Task: estimate the r2SCAN result for SnGeSi2O8 in C2, monoclinic.
Answer: a 7.113 Å, b-axis lattice constant 7.090 Å, c lattice constant 7.183 Å, calculated density 3.442 g cm⁻³, ⟨dNN⟩ 1.660 Å and β angle of the conventional unit cell 90.11 deg

Task: estimate the WC result for Hf2CN in P4/mmm, tetragonal.
Answer: mean density of states in a window of roughly ±0.2 eV centred on EF 0.224 states/eV per atom and ⟨vF⟩ 8.861 10⁵ m/s